1. AlHMe2 adsorbed on fluorinated α-Al2O3(0001), with 15.3 bridging F per nm², associative (non-dissociative) adsorption at 0.73 nm⁻²: r2SCAN+rVV10 E_def(surface) 0.03 eV, distortion energy of the adsorbate, E_dist,ads 0.02 eV, interaction energy of adsorbate and substrate frozen in their adsorbed geometries -0.44 eV, nonlocal vdW term of the adsorption energy -0.24 eV
2. Bi(OtBu)3 adsorbed on bare Cu(111), associative (non-dissociative) adsorption at 0.67 nm⁻²: r2SCAN+rVV10 E_def(surface) 0.35 eV, distortion energy of the adsorbate, E_dist,ads 2.67 eV, interaction energy of adsorbate and substrate frozen in their adsorbed geometries -5.71 eV, nonlocal vdW term of the adsorption energy -1.27 eV
3. 1,2,4-triazole adsorbed on bare β-Mo2N(001), associative (non-dissociative) adsorption at 0.69 nm⁻²: r2SCAN+rVV10 (remark: the surface is metastable, as it has a lower form) E_def(surface) 0.38 eV, distortion energy of the adsorbate, E_dist,ads 2.79 eV, interaction energy of adsorbate and substrate frozen in their adsorbed geometries -5.40 eV, nonlocal vdW term of the adsorption energy -0.52 eV
4. InMe3 adsorbed on Mo(110), with half a layer of O in threefold hollows (2×1), associative (non-dissociative) adsorption at 0.89 nm⁻²: r2SCAN+rVV10 (remark: at best metastable, as a reacted form is lower in r2SCAN+rVV10) E_def(surface) 0.07 eV, distortion energy of the adsorbate, E_dist,ads 0.11 eV, interaction energy of adsorbate and substrate frozen in their adsorbed geometries -1.20 eV, nonlocal vdW term of the adsorption energy -0.52 eV